Simulation summary

low-density amorphous InGaZnO4 (4.75 g/cm³), O atom (bonded to 1 In, 1 Ga and 2 Zn; 3.91 Å from the defect) at an O vacancy (charge +2; the missing O was bonded to 1 In, 1 Ga and 1 Zn; nearest metals Ga at 2.1 Å, In at 2.5 Å, Zn at 2.5 Å, In at 3.3 Å and Ga at 3.4 Å) / HSE06 on r²SCAN geometries (remark: such values missed their lab check; a learned potential made the glass) / ¹⁷O C_Q: -1.47 MHz